First-principles data

With r²SCAN molecular dynamics, we obtain for the recoil ejection of HfCl4 from the surface of bare a-HfO2 modified by 2:1 Cl-for-O replacement (7.5/nm²) (outward normal recoil on the HfCl4 moiety as a whole, bridging ligands shared with neighbours included, surface coordination 2 Hf-Cl/1 Cl-Hf, Hf 1.39 Å down from the highest atom, 1.19 nm² surface cell, 0 K, 5.693 eV, one trajectory) (remark: a learned potential made the glass) a gain in potential energy (at 251.04 fs) of 2.09 eV, a gain in potential energy (at 299.03 fs) of 1.99 eV, a gain in potential energy (at 353.03 fs) of 2.25 eV, a gain in potential energy (at 410.03 fs) of 2.43 eV, a gain in potential energy (at 470.03 fs) of 2.55 eV and a gain in potential energy (at 536.03 fs) of 2.76 eV.

Calculations on Ti(CH3O)2Br2 + CH3OH → Ti(CH3O)3Br + HBr (gas-phase protonolysis) with transition-state theory with Eckart tunneling on PW6B95-D3(BJ)//ωB97X-D3(BJ) (remark: the same calculation in ωB97M-V missed its lab check on rates) yield a log10 of the rate constant in cm³ molecule⁻¹ s⁻¹ (100 °C, high-pressure limit) of -16.4, a log10 of the rate constant in cm³ molecule⁻¹ s⁻¹ (200 °C, high-pressure limit) of -16.1, a log10 of the rate constant in cm³ molecule⁻¹ s⁻¹ (300 °C, high-pressure limit) of -15.9 and a log10 of the rate constant in cm³ molecule⁻¹ s⁻¹ (400 °C, high-pressure limit) of -15.7.

Calculations on the Sr-Cl pair (Sr_Zr–Cl_O) in monoclinic ZrO2 (space group P2_1/c) (charge -2, spin 1/2, on the O site with 3 Zr at a mean 2.09 Å, about C1 symmetry, nucleus: Cl with 2 Zr at 2.45 to 2.49 Å, 2 O at 2.60 to 2.68 Å and 1 Sr at 2.74 Å, part of the defect, 2.49 Å from the atom with the most spin) with PBEsol on HSE06 geometries yield a net spin on the atom (in its Voronoi cell) of 0.012 electrons.

With rev-vdW-DF2, we obtain for SiCl2CH3 adsorbed on the (131) surface of C54-phase TiSi2 with mixed Si/Ti termination (lattice parameters a < b < c) (remark: this method missed its lab check; some starts fell apart, so it may be short-lived) a formation energy (against CH4(g), SiH4(g), HCl(g) and H2(g)) of -3.47 eV.

Calculations on the reaction HCOOH* → HCOO* + H* on Ru(10-15) precovered with 1.8 (EtCp) per nm² (1.69 nm² cell) with harmonic transition-state theory on rev-vdW-DF2 (remark: this method missed its lab check on clean surfaces' barriers; an adsorbed state may be short-lived) yield a log10 of the forward rate constant in s⁻¹ (200 °C) of 10.0, a log10 of the forward rate constant in s⁻¹ (300 °C) of 10.7 and a log10 of the forward rate constant in s⁻¹ (400 °C) of 11.1.

Calculations on an ordered monolayer of the phosphonic acid C10H6F17O3P (R-PO(OH)2 → RPO3H* + H*, R = 1H,1H,2H,2H-perfluorodecyl, H* on a surface anion) on bare hexagonal La2O3(0001) (molecules packed at 2.99 per nm², 2 to a cell) with BEEF-vdW on rev-vdW-DF2 geometries (remark: this kind of calculation missed its lab check; such changes were mostly too negative; protons moved, so the layer isn't quite the equation's product; includes a rearrangement of the surface) yield a change in work function on coating (the step in the vacuum level, with no band bending) of 1.33 eV.

With r²SCAN+rVV10, we obtain for a shorted capacitor of polar (Pca21) Hf0.5Zr0.5O2 (001) between Ti-ended TiN(111) electrodes (8 cation planes thick, ordered alloy, rock-salt TiN strained to fit the film, abrupt single-domain model, polarization counted from cubic fluorite, with Mo in place of the metal of the electrode's first plane at its top interface, polarized away from the top interface, at the interface that the polarization points toward) (remark: not checked against measurements; the film became distorted at an interface; the film reconstructed here) an areal density of contacts from the film's O to the electrode's Ti of 22.7 per nm², a shortest length of contacts from the film's O to the electrode's Ti of 2.08 Å, a mean length of contacts from the film's O to the electrode's Ti of 2.18 Å, an areal density of contacts from the film's Hf to the electrode's Ti of 12.6 per nm², a shortest length of contacts from the film's Hf to the electrode's Ti of 2.86 Å and a mean length of contacts from the film's Hf to the electrode's Ti of 3.28 Å.

With r²SCAN+rVV10, we obtain for the etch step (*O)SiF3 + H2O(g) + H2O(g) → *OH + H2O(g) + SiF3(OH)(g) (H2O breaking the last Si-O back bond, with a second H2O as the proton's relay; once the site has reacted with 2 HF) on α-cristobalite SiO2(101) with 4.9 single silanols per nm² (1.63 nm² cell) (remark: this method missed its lab check on barriers; a higher saddle may lie on the way; the saddle covers only a later part of the step) an activation barrier (from the adsorbed state) of 1.07 eV, a transition-state energy (relative to the separated reactants) of -0.50 eV and an overall barrier (largest rise from any state to a later one, desorption included) of 1.74 eV.